* gas-phase reaction IrHBr2 → IrBr + HBr: ωB97M(2)//PBE0-D3(BJ) (remark: not checked against measurements; spin-orbit coupling is treated only roughly) reaction enthalpy at 298 K 260.8 kJ/mol
* β-Si3N4 (space group P63/m), silicon vacancy defect, charge -2, on the N site with 3 Si at 1.73 Å, atom: N with 2 Si at 1.62 to 1.63 Å, 1.9 Å from the defect: r2SCAN ΔSCF (remark: such values missed their lab check) core-level N 1s binding-energy shift (relative to the same site in the perfect crystal) -3.57 eV, core-level N 1s binding-energy shift (relative to the mean over N's sites in the perfect crystal) -3.47 eV, initial-state part of the N 1s shift (relative to the same site in the perfect crystal) -3.39 eV, final-state (screening) part of the N 1s shift (relative to the same site in the perfect crystal) -0.18 eV
* ZnInGaO4 (space group R3m), vacancy on O's site, ordered model, (1 Ga + 3 Zn)-coordinated O site, neutral, 1e20 defects/cm³, averaged over directions: HSE06 (partly with r2SCAN force constants) + T-matrix and Boltzmann transport (remark: the same calculation in r2SCAN missed its lab check; the real, disordered material conducts heat much less well; a lower structure may have been missed; this charge state may not be the stable one) lattice thermal conductivity at 200 K 31.1 W/(m K), lattice thermal conductivity at 400 K 14.6 W/(m K), lattice thermal conductivity at 600 K 9.70 W/(m K)
* adsorbate-free monoclinic HfO2(-111), band of the antisymmetric deformation of CH3 bonded to N (mixed with the umbrella of CH3 bonded to N; the higher in wavenumber of 2 such; 2 modes per cell) at the reacting site after the step SiMe3(NMe2) → SiMe3* + NMe2*, lateral cell size 1.3 nm²: r2SCAN+rVV10 (remark: such values missed their lab check in r2SCAN+rVV10; the product may have lower forms) harmonic wavenumber (intensity-weighted mean) 1526 cm-1, harmonic wavenumber with D in place of H 1116 cm-1